At the SevenNet-0+D3(BJ) (machine-learned potential) level, a (001)-oriented surface of Mo3Zn2N [P4132, #213] (10.1-Å-thick slab) shows a γ_surf of 2.79 J m⁻².
At the PBEsol level, a (110)-oriented surface of ScV4Ru5 [P4/mmm, #123] (8.5-Å-thick slab) shows a γ_surf of 2.46 J m⁻².
According to r2SCAN, a (110)-oriented surface of BaCaZn [P4/mmm, #123] (5.5-Å-thick slab) has a γ_surf of 0.44 J m⁻².
According to PBEsol, a (101)-oriented surface of tetragonal Cr2B (6.5-Å-thick slab) has a γ_surf of 3.87 J m⁻².
At the PBEsol level, the (0001) surface of Ba8Sr6Ir [R-3] (14.1 Å film) shows a γ_surf of 0.32 J m⁻².
According to PBEsol, the (110) surface of TaMn4Al3 [P4/mmm] (6.3 Å film) has a γ_surf of 2.24 J m⁻².
According to r2SCAN, a (100)-oriented surface of AuIn3 [Pmmn, #59] (10.4-Å-thick slab) has a γ_surf of 0.58 J m⁻².
At the LDA level, a (11-20)-oriented surface of Al2C [P-3m1, #164] (6.2-Å-thick slab) (remark: doubtful: it includes the strain energy of another functional's geometry) shows a γ_surf of 2.05 J m⁻².
At the PBEsol level, a (100)-oriented surface of Hf2PdSi2 [Immm, #71] (7.6-Å-thick slab) shows a γ_surf of 2.41 J m⁻².
At the MACE-MPA-0 (machine-learned potential) level, the (100) surface of CoNiInSb [P21] (9.7 Å film) shows a γ_surf of 0.56 J m⁻².
According to r2SCAN, a (10-10)-oriented surface of La3RuIn [P63/mmc, #194] (19.5-Å-thick slab) has a γ_surf of 0.65 J m⁻².
At the HISS level, a (11-20)-oriented surface of Ba2Pt6GeAs [R-3m, #166] (10.0-Å-thick slab) (remark: doubtful: it includes the strain energy of another functional's geometry) shows a γ_surf of 0.90 J m⁻².
At the HISS+SOC level, a (100)-oriented surface of Zn2NBr [Pna21, #33] (6.2-Å-thick slab) (remark: doubtful: it includes the strain energy of another functional's geometry) shows a γ_surf of 0.53 J m⁻².
At the r2SCAN level, a (001)-oriented surface of Cu2Al [Cmcm, #63] (10.6-Å-thick slab) shows a γ_surf of 1.29 J m⁻².
According to PBEsol, a (110)-oriented surface of Ni2CuSb [Fm-3m, #225] (10.4-Å-thick slab) has a γ_surf of 1.21 J m⁻².
According to LDA, a (11-20)-oriented surface of Cd2Hg2SSe3 [P3m1, #156] (4.3-Å-thick slab) (remark: doubtful: it includes the strain energy of another functional's geometry) has a γ_surf of 0.35 J m⁻².